Calculated properties

Pt in an interstitial position in alpha-trisilicon tetranitride was studied in r²SCAN with HSE06 band edges (remark: a lower state may be missing; spin-orbit coupling matters here, and is left out; less sure for a partly filled d or f shell; a charge may not be stable; the host's gap may be too narrow), where its trap level Et − Ev (0/-) equals 4.39 eV, its trap depth Ec − Et (0/-) equals 1.74 eV, its trap level Et − Ev (-/2-) equals 4.55 eV and its trap depth Ec − Et (-/2-) equals 1.58 eV.
Interstitial O in indium gallium zinc oxide (P2/m) (ordered cations, spin moment of 0 μB in the +2 charge state and 1 μB in the +1 charge state) was studied in r²SCAN (remark: one charge would lose its carrier to a band; this method missed its lab check), where its trap level Et − Ev (2+/+) equals -0.59 eV and its trap depth Ec − Et (2+/+) equals 2.38 eV.